We ran r2SCAN+U on LiV₂F₆ (P4₂/mnm) and found that its bulk modulus is 89 GPa.
We ran r²SCAN on InCr₂S₄ (Fd3̄m) and found that its bulk modulus is 83 GPa.
We ran r²SCAN on YRuSi₂ (P2₁/m) and found that its bulk modulus is 140 GPa.
When Ti₅TaC₃ (C2/m) is calculated with r²SCAN, the bulk modulus is 207 GPa.
We ran r²SCAN on NdAgSn (P6₃mc) and found that its bulk modulus is 73 GPa.
When Ca2Au4Ga3Al (P-4m2) is calculated with r²SCAN, the bulk modulus is 87 GPa.
When potassium disilicate (K₂Si₂O₅) (Cc) is calculated with r²SCAN, the bulk modulus is 41 GPa.
We ran r²SCAN on MgHf₂S₄ (C2/m) and found that its bulk modulus is 77 GPa.
When Fe₂NiPd (P4/mmm) is calculated with r²SCAN, the bulk modulus is 184 GPa.
We ran r²SCAN on Ni₆SbTe₂ (I4mm) and found that its bulk modulus is 120 GPa.
We ran r²SCAN on Sr₃Rh₈B₆ (Fmmm) and found that its bulk modulus is 174 GPa.
When tristrontium diantimonide (Sr₃Sb₂) (P3̄m1) is calculated with r2SCAN+rVV10, the bulk modulus is 32 GPa.
When Ba₃Lu₂O₇ (I4/mmm) is calculated with r²SCAN, the bulk modulus is 102 GPa.
We ran r2SCAN+rVV10 on Rb₂NaScSb₂ (Ibam) and found that its bulk modulus is 22 GPa.
We ran r²SCAN on RbSm₂CuS₄ (Cmcm) and found that its bulk modulus is 55 GPa.
When MnTi2S6 (P-3m1) is calculated with r2SCAN+rVV10, the bulk modulus is 41 GPa.
When C₁₂H₈F₁₂I₂N₂ (P1̄) is calculated with r2SCAN+rVV10, the bulk modulus is 12 GPa.
When Ca₂Mg₂As₂O (I4/mmm) is calculated with r²SCAN, the bulk modulus is 71 GPa.
We ran r²SCAN on La2MgPdO6 (P21/c) and found that its bulk modulus is 153 GPa.
When sodium bichromate (Na₂Cr₂O₇) (P1̄) is calculated with r²SCAN, the bulk modulus is 24 GPa.
When AgCuHgSnSe₄ (I4̄) is calculated with r2SCAN+rVV10, the bulk modulus is 58 GPa.
When Mg₈Pd₂Au (C2/m) is calculated with r²SCAN, the bulk modulus is 56 GPa.
We ran r²SCAN on In₂(TeO₃)₃ (Pnma) and found that its bulk modulus is 62 GPa.
When lanthanum fluoride molybdate (LaMoO₄F) (C2/m) is calculated with r²SCAN, the bulk modulus is 63 GPa.
When PdS2O5 (Cmcm) is calculated with r2SCAN+rVV10, the bulk modulus is 20 GPa.
When AgSiF₆ (P1̄) is calculated with r²SCAN, the bulk modulus is 34 GPa.
We ran r²SCAN on Sr₄MgZn₂ (R3̄m) and found that its bulk modulus is 20 GPa.
When Sr6Ag5 (Immm) is calculated with r²SCAN, the bulk modulus is 26 GPa.
When C₂H₂BrN₃Zn (P2₁/c) is calculated with r2SCAN+rVV10, the bulk modulus is 15 GPa.
When WMnAl2 (P4mm) is calculated with r²SCAN, the bulk modulus is 194 GPa.
We ran r²SCAN on FeCoAlGe (F4̄3m) and found that its bulk modulus is 171 GPa.
When ZrTi₃C₂ (P3̄m1) is calculated with r²SCAN, the bulk modulus is 133 GPa.